crystal; system; functional; remark; formation energy at the electrode's Fermi level (against F2 molecules) [eV]
F interstitial in a stack of amorphous HfO2 between two TiN(001) electrodes with 5.2 more O per nm²; 8.8 Å from the electrode surface plane at interface 1, inside amorphous HfO2, 8.6×10¹³ cm⁻²; r2SCAN; "one site in one model; only one void was searched; not checked against measurements"; -3.30